crystal	system	theory	remark	result
pristine TiN (100) facet	surface Ti atom (bonded to 5 N, and to In of the adsorbate; 0.1 Å below the adsorbate-free surface's top heavy atom) beside the adsorbed product of the step InMe3 → InMe2* + Me*, coverage 0.86 per nm²	RPBE ΔSCF on r²SCAN+rVV10 geometries	its lab check passed, but had no case like this; its calibration, in a metal, may not carry over; the product may have lower forms	EB(Ti 2p3/2) (EF = 0, calibrated to one experimental line) 454.72 eV
bare anatase-phase TiO₂ (101) substrate	surface Ti atom (bonded to 5 O, and to Cl of the adsorbate; 0.7 Å below the adsorbate-free surface's top heavy atom; one of 2 alike) beside intact adsorbed AlCl3, coverage 0.86 per nm²	HSE06 ΔSCF on r²SCAN+rVV10 geometries	its lab check passed, but had no case like this; its calibration, in a metal, may not carry over; less sure for a transition metal in a compound	Ti 2p3/2 binding energy (referenced to the vacuum level of the adsorbate-free surface, calibrated to one measured line) 463.61 eV
bare, unpassivated (001) surface of the C54 polymorph of TiSi₂	surface Ti atom (bonded to H and 8 Si, and to C and Al of the adsorbate; level with the adsorbate-free surface's top heavy atom) beside reacted AlHMe2 (split into C2H6Al (on Si and Ti) and H (on Si and Ti)), coverage 0.64 per nm²	RPBE ΔSCF on r²SCAN+rVV10 geometries	its lab check passed, but had no case like this; the thin slab distorts; the surface is metastable, as it has a lower form; its calibration, in a metal, may not carry over; other products may be lower	EB(Ti 2p3/2) (EF = 0, calibrated to one experimental line) 453.95 eV